Formula	Space group	System	Functional	Remark	Result
Ba3MgGeN4	Pnna, no. 52	-	r2SCAN meta-GGA	-	volume per atom 18.5 Å3/atom
ordered BaTe0.75Se0.25	Pmmm, no. 47	-	r²SCAN+rVV10	-	rms vibrational amplitude of Se in the a direction at 298 K 0.112 Å; root-mean-square displacement of selenium atoms along b at 298 K 0.126 Å; u_rms,∥c(Se, 298 K) 0.115 Å
ScInSe2	R-3m, no. 166	electrons	r²SCAN + spin-orbit coupling	The undoped crystal's own electrons and holes change the coefficient by 10 μV/K or more up to 10¹⁸ per cm³ at 300 K, up to 10²⁰ at 600 K and up to 10²⁰ at 900 K, and the second set's often at heavier doping and lower temperature too. Those values, of which some even have their sign reversed, hang on the gap, and on giving electrons and holes the same relaxation time. r2SCAN usually makes a gap too narrow. HSE06 gives these bands a gap of 0.44 eV	maximum PF/τ at 300 K 21 ×10¹⁰ W/(m K² s); maximum PF/τ at 600 K 61 ×10¹⁰ W/(m K² s); maximum PF/τ at 900 K 92 ×10¹⁰ W/(m K² s)
SrAg(SeO3)2	C2/c, no. 15	-	r2SCAN meta-GGA	-	highest phonon frequency ω_max 857 cm⁻¹; arithmetic mean of the phonon frequencies 322 cm⁻¹; Debye temperature from the mean phonon frequency 617 K; largest phonon band gap 109 cm⁻¹; zero-point energy 59.8 meV/atom; specific heat capacity at constant volume cV (T = 298 K) 0.438 kJ/(kg K)
ZrSn2	Fddd, no. 70	Zr 3d core level, reference: zirconium, in space group 194	r2SCAN meta-GGA	-	binding energy EB (EF = 0) 179.15 eV; chemical shift of the core level 0.35 eV; initial-state BE shift 0.41 eV; core-hole screening contribution to the binding energy shift -0.06 eV
NaC6O2Br4	P21/c, no. 14	-	r²SCAN+rVV10	-	rms atomic displacement of sodium per Cartesian direction at 298 K 0.176 Å; rms atomic displacement of carbon per Cartesian direction at 298 K 0.131 Å; rms atomic displacement of oxygen per Cartesian direction at 298 K 0.155 Å; rms atomic displacement of bromine per Cartesian direction at 298 K 0.157 Å
BaAlGeH	P3m1	at 600 K	r2SCAN meta-GGA	-	a-axis lattice thermal conductivity of a single 100 nm grain 3.4 W/mK; intragrain lattice thermal conductivity along b for a grain size of 100 nm 3.4 W/mK; κL ∥ c (within one 100 nm grain) 2.2 W/mK
RbWO(P2O7)	P21/c, no. 14	-	r²SCAN+U	-	average second-order on-site IFC of Rb atoms 35 N/m; average second-order on-site IFC of W atoms 695 N/m; average second-order on-site IFC of P atoms 1026 N/m; average second-order on-site IFC of O atoms 368 N/m